{"formula": "Mo1 Si1", "sg": "P2₁3", "xc": "DFT-r2SCAN", "states at the Fermi level [per eV per atom]": 0.61}
{"formula": "MgAlON", "sg": "Pca21", "xc": "r²SCAN shifted to the HSE06 gap", "refractive index at long wavelengths": 1.83, "electronic permittivity": 3.34, "refractive index at 589 nm": 1.86, "birefringence at long wavelengths": 0.031, "birefringence at 589 nm": 0.035, "Abbe number": 39}
{"formula": "Bi1 Rh4 Sn3 Sr2", "sg": "P4̄m2", "xc": "DFT-r2SCAN", "unscreened plasma energy of free electrons [eV]": 3.41, "least unscreened plasma energy over polarisations [eV]": 2.07, "lowest plasmon [eV]": 11.65, "plasmonic quality −ε1/ε2 at 633 nm": 0.50, "sunlight absorbed by an opaque piece [%]": 39, "daylight through a 10 nm film [%]": 40}
{"formula": "Sc6As3P2S", "sg": "C2/m", "xc": "DFT-r2SCAN", "elastic constant (C44) [GPa]": 88.4, "elastic constant (C55) [GPa]": 61.4, "elastic constant (C66) [GPa]": 58.7, "elastic constant (C15) [GPa]": 13.8, "elastic constant (C25) [GPa]": -7.7, "elastic constant (C35) [GPa]": -6.1}
{"formula": "Ca2 P2 Rh3", "sg": "C2/m", "xc": "DFT-r2SCAN", "bulk modulus [GPa]": 83}
{"formula": "Yb(SeO3)Cl", "sg": "Pnma", "xc": "DFT-r2SCAN", "electrons per atom (filled shells, Cl 3p)": 5.5, "band centre from the valence band top (filled shells, Cl 3p) [eV]": -1.32, "electrons per atom (filled shells, O 2p)": 4.9, "band centre from the valence band top (filled shells, O 2p) [eV]": -2.57}
{"formula": "Ca2 S6 Sr1 U1", "sg": "R3", "xc": "DFT-HSE06", "calculated band gap [eV]": 2.5}
{"formula": "Al1 F6 Li1 Zn1", "sg": "P3̄1c", "xc": "DFT-r2SCAN", "shear modulus [GPa]": 30.0, "Young's modulus [GPa]": 76.9, "Poisson ratio": 0.28, "density [g/cm³]": 3.73, "hydrostatic bulk modulus [GPa]": 54.6, "universal anisotropy index": 0.86}